r2SCAN+rVV10 run on tetragonal caesium azide finished: calculated minimum direct band gap = 4.55 eV
r2SCAN run on LaZrN2 in R-3m, #166 finished: ρ_calc = 7.33 g/cm3, decomposition energy (negative if stable) = -30 meV/atom, cohesive energy = 6.56 eV per atom, total density of states (TDOS) at EF = 0.27 per eV per atom
ΔSCF r2SCAN with Berry-phase dipoles run on OV⁰ in 3C-SiC with side Ge+Ge+Ge at (−2, −2, 0)% strain finished: Stark dipole moment along z = -0.462 D
PBE run on anti-CdI2-type ditantalum carbide, (01-11) slab finished: vacuum work function = 4.4 eV
r2SCAN+rVV10 run on RbC2 in P63/mmc, #194, (0001) slab finished: E_surf = 0.2 J/m^2
r2SCAN+rVV10 run on PbSnTe2 in P4/mmm, #123 finished: calculated band gap Eg = 0.1 eV
r2SCAN+rVV10 run on SrOsO5 in P212121, #19 finished: calculated band gap Eg = 1.9 eV
VASP (PBE+U) run on Sb center in GaN finished: trap energy ET − EV = 0.8243 eV, capture barrier for holes = 0.306 eV, DLTS T_max = 472 K